gaseous In(EtCp)Me2 (name: (ethylcyclopentadienyl)dimethylindium) was studied in G0W0@ωB97X-D3(BJ)//ωB97X-D3(BJ), where its binding energy of the occupied level numbered 1 from the HOMO, degenerate sets counted once equals 7.9 eV.
Within G0W0@ωB97X-D3(BJ)//ωB97X-D3(BJ), gaseous WCl5(OMe2) (name: pentachloro(dimethyl ether)tungsten) (remark: not checked against measurements) is found to have a binding energy of the occupied level numbered 1 from the HOMO, degenerate sets counted once of 8.3 eV, a binding energy of the occupied level numbered 2 from the HOMO, degenerate sets counted once of 10.6 eV, a binding energy of the occupied level numbered 3 from the HOMO, degenerate sets counted once of 11.1 eV, a binding energy of the occupied level numbered 4 from the HOMO, degenerate sets counted once of 11.3 eV, a binding energy of the occupied level numbered 5 from the HOMO, degenerate sets counted once of 11.9 eV and a binding energy of the occupied level numbered 6 from the HOMO, degenerate sets counted once of 11.9 eV.